Computed values

Crystal  Space group  Case  Functional  Static permittivity, as AMSET was given it  Polar phonon's effective energy [meV]
CuAuInAlTe$_{4}$  #82  temperature: 600, bands: hse06, carriers: electrons, doping: 19  phonons at Γ and the response to a field (r2SCAN)  14.7  15
palladous bromide (PdBr$_{2}$)  #62  -  phonons at Γ and the response to a field (r2SCAN)  5.3  24
Ag$_{2}$ZnGeTe$_{4}$  #82  temperature: 600, bands: hse06, carriers: electrons, doping: 19  phonons at Γ and the response to a field (r2SCAN+rVV10)  13.7  19
KTlIn$_{2}$Te$_{4}$  #97  temperature: 600, bands: hse06, carriers: electrons, doping: 19  phonons at Γ and the response to a field (r2SCAN+rVV10)  19.9  10